formula  symmetry  functional  result
MgGa2Se2S2  R-3m  HSE06+D3  theoretical least direct gap 2.51 eV; theoretical band gap with spin-orbit coupling 2.46 eV; density 4.23 g/cm³; energy above competing phases -9 meV/atom
C5HfNb5  #12  DFT (r2SCAN)  ratio of the second-greatest to the greatest of the three principal plasma energies 0.97; share of sunlight that a flat surface absorbs 46 %; transmittance of daylight through a film 10 nm thick 22 %; plasmonic quality −ε1/ε2 at 633 nm 0.00; reflectance at 633 nm 52 %; contrast of the reflectance between polarisations at 633 nm 4 points